Simulation summary

| Compound | Space group | Case | Theory | Strain normal to the (0001) plane [%] |
|---|---|---|---|---|
| TiZr3SSe7 | P3m1 | +3.6% biaxial strain in the (0001) plane | HSE06+D3 | -1.430 |